According to DFT-r2SCAN, the complex formed by sulfur incorporated on the oxygen sublattice and zirconium incorporated on the silicon sublattice in α-quartz O2Si (P3221) (total magnetic moment 1 μB for q = -1 and 0 μB for q = -2) (remark: it has rearranged away from the named sites; one vibration describes it poorly; from an extrapolated curve; such values missed their lab check) has a S (q = -2, from the q = -1 geometry) of 75.